Q: What does r²SCAN+rVV10 give for polar orthorhombic (Pca21) ZrO2 with Ga on 6.25% of the cation sites and compensating vacancies on 1.56% of the O sites (clamped to the polar phase's (001) plane at -2% biaxial strain, in its own lowest orientation, one quasi-random Zr30Ga2O63 cell)?
A: The mean net Bader charge of Ga is 2.01 e, the mean net Bader charge of Zr is 2.69 e and the mean net Bader charge of O is -1.34 e.

Task: estimate the HSE06-D3(BJ)//r²SCAN+rVV10 result for the reaction O-In(NMe2)2* + H2O → O-In(NMe2)(OH)* + HNMe2 (co-reactant's ligand exchange; following O-H* + In(NMe2)3 → O-In(NMe2)2* + HNMe2; the grafted In is bonded to one O and one OH of the surface) on hydroxylated α-cristobalite SiO2(101) (single silanols, 4.9 OH/nm²) (1.63 nm² supercell) (remark: the starting surface has a lower form).
Answer: calculated E_LUMO − E_HOMO of the thin slab before the step (surface states counted) 4.72 eV, slab HOMO energy vs. vacuum before reaction -6.25 eV, E_LUMO of the slab vs. vacuum (before the step) -1.54 eV, calculated band gap of the thin slab at the transition state (surface states included) 4.90 eV, calculated band gap of the thin slab after the reaction step (surface states included, any gas-phase product removed) 4.95 eV and slab HOMO energy vs. vacuum after reaction (any gas-phase product removed) -6.90 eV

Task: estimate the rev-vdW-DF2 result for CF2 on the unpassivated, W-terminated (0001) surface of WC (1.14 intact molecules per nm²) (remark: the same calculation in r2SCAN+rVV10 missed its lab check; at best metastable, as a reacted form is lower in r2SCAN+rVV10).
Answer: adsorption energy E_ads (negative = exothermic) -2.74 eV

Task: estimate the r²SCAN+rVV10 result for the reaction Si-O + HF → Si-F + H-O of one molecule with one Si-O bond in a-Y2Si2O7 (in the final state of the reaction at Si in 4-fold O coordination, cleaving a typical 1.64 Å bond to O that linked 2 Si at an angle of 134°) (remark: a learned potential made the glass).
Answer: Si(attacked)–O(leaving) distance 3.06 Å, distance of the molecule's fluorine atom from the attacked silicon atom 1.61 Å, d(F_molecule–H_transferred) 2.29 Å and distance of the transferred hydrogen atom from the leaving oxygen atom 0.98 Å

Q: What does rev-vdW-DF2 give for O2 adsorbed on the MeCp-precovered Ru(0001) surface (1.9 MeCp/nm²) (surface cell area 1.59 nm²) (remark: an adsorbed state may be short-lived)?
A: The closest O(ads)–Ru(surf) contact is 1.97 Å and the intramolecular O–O bond length of the adsorbed species is 1.46 Å.

Q: What does DLPNO-CCSD(T)/CBS//B3LYP-D4 plus ωB97M-V/SMD solvation with no outer waters give for the 2H⁺/2e⁻ reduction of [GeF2(OH)3]⁻ to [GeF2(OH)]⁻ and 2 H2O in water (remark: the same calculation in ωB97M-V/SMD missed its lab check; the method's mean absolute error on like measurements is 0.29 V)?
A: The standard potential E° vs. SHE is -0.09 V.

Q: What does HSE06 on r²SCAN geometries give for interstitially incorporated Ni in amorphous GeS2 (-1 charge state, Fermi level at the middle of the gap, averaged over supercells using the most stable site in each) (remark: not checked against measurements; a learned potential made the glass; the guest binds to a flaw of the glass in some cells; the glass settled further in some cells)?
A: The dissolution energy with respect to a free Ni atom is -3.64 eV.

Q: What does ωB97M-V/C-PCM//B3LYP-D4 give for the aqueous-phase reaction of NH2O⁻ with the hydrogen-terminated Si10 cage that cleaves the SiHF-Si bond at an edge site representing the (100) surface (3 additional explicit water molecules, 1 M etchant, associative mechanism) (remark: this method missed its lab check; no saddle was found, so a constrained structure stands in for it)?
A: The relative Gibbs energy of TS1 (Si-O formation, 25 °C, separated reactants taken as zero) is 23.9 kJ mol⁻¹.